DFT results

RhPt3 (I4/mmm) by OFR2 => density of states within about 0.2 eV of the Fermi level 1.859 states/eV per atom, mean Fermi velocity 3.492 10⁵ m/s
La3Cu (Imm2), neutral La-on-Cu antisite, 36-atom cell by PBEsol => density of states within about 0.4 eV of the Fermi level 1.214 states/eV per atom